[ωB97M-V//ωB97X-D3(BJ)] gas-phase dissociative ionization e⁻ + HfMeCl → HfCl + CH3⁺ + 2 e⁻ (remark: not checked against measurements): thermochemical threshold energy at 0 K = 12.81 eV
[a collision-limit estimate on PBE0-D3(BJ)] gas-phase reaction Ag(hfac)(N2) → Ag(hfac) + N2, hfac: hexafluoroacetylacetonato (remark: not checked against measurements): log10 of an upper bound on the high-pressure rate constant in s⁻¹ (200 °C) = 12.0, log10 of an upper bound on the high-pressure rate constant in s⁻¹ (300 °C) = 12.8